Calculated properties

Within r2SCAN, a sheet of VMoO5 (vanadyl molybdate) (uniaxial ΔL/L0 = +2% along the in-plane direction orthogonal to a shortest lattice vector) is found to have an IP of 6.10 eV. Within revPBE, a sheet of WTe2 (tungsten telluride) is found to have an IP of 4.60 eV. Within optB86b-vdW, a sheet of WMoTe4 is found to have an IP of 4.95 eV.